compound  space group  system  method  remark  result
MnRhAsO  P4/nmm, No. 129  -  DFT (r2SCAN)  -  density of states within about 0.4 eV of the Fermi energy 0.226 states/eV per atom; maximum site-projected spin moment 3.940 μB
Ir2Rh  Immm, No. 71  cobalt incorporated on the rhodium sublattice, 1 of 9 replaced  DFT (PBEsol)  -  density of states within about 0.4 eV of the Fermi energy 1.043 states/eV per atom; spin polarisation near the Fermi level 0.45 %; maximum site-projected spin moment 0.429 μB
Ta3TiVC5  I4mm, No. 107  neutral carbon vacancy (next to 5 Ta and 1 Ti), simulation box of 50 atoms  DFT (PBEsol)  -  density of states within about 0.4 eV of the Fermi energy 0.396 states/eV per atom
TaIrSi  Pnma, No. 62  cadmium incorporated on the tantalum sublattice, 1 of 8 replaced  r²SCAN+rVV10  -  density of states within about 0.4 eV of the Fermi energy 0.340 states/eV per atom
TaIr  P4/mmm  -  DFT (LDA)  -  density of states within about 0.4 eV of the Fermi energy 0.725 states/eV per atom
CaCu2AlS4  I-42m, No. 121  neutral sulfur-on-aluminum antisite defect, simulation box of 32 atoms  DFT (PBEsol)  -  density of states within about 0.4 eV of the Fermi energy 0.272 states/eV per atom
MgZr3Ti2  P4/mmm  -  optB88-vdW  -  density of states within about 0.4 eV of the Fermi energy 1.150 states/eV per atom
MnGaGe  P4/nmm, No. 129  titanium incorporated on the gallium sublattice, 1 of 8 replaced  DFT (PBEsol)  -  density of states within about 0.4 eV of the Fermi energy 0.529 states/eV per atom; spin polarisation near the Fermi level -36.92 %; net magnetic moment of the simulation cell (spin only) 11.85 μB; maximum site-projected spin moment 1.998 μB
FeCo2NiB4  Pm, No. 6  gallium incorporated on the boron sublattice (site 3 of 4), 1 of 16 replaced  OFR2  -  density of states within about 0.4 eV of the Fermi energy 0.424 states/eV per atom
Zn2Mo3O8  P63mc, No. 186  tin incorporated on the molybdenum sublattice, 1 of 6 replaced  DFT (PBEsol)  doubtful: this method may have relaxed the cell to another structure than the given one  density of states within about 0.4 eV of the Fermi energy 0.140 states/eV per atom
WTi2SiC4  Pm, No. 6  neutral carbon vacancy (next to 2 Si and 2 W), simulation box of 32 atoms  DFT (PBEsol)  -  density of states within about 0.4 eV of the Fermi energy 0.380 states/eV per atom
Mo  Im-3m  Ce substituting for Mo, 1 in 32  MGGAC  doubtful  density of states within about 0.4 eV of the Fermi energy 0.627 states/eV per atom